Calculations on the point defect F_{O} (site 5 of 8) in ordered HfSn0.5Ge0.5O4 (#6) (site fraction 1/16) with hybrid DFT (HSE06) (remark: doubtful: it includes the strain energy of another functional's geometry) yield a substitution energy E_sub of 0.97 eV.

With DFT (PBEsol), we obtain for the point defect V_{Y}^{0} (next to 2 Sn, 6 Y and 6 Zn) in Y6Zn5Sn (#71) (24-site supercell, all Δμ = 0 relative to the elemental phases) a formation energy of 2.13 eV.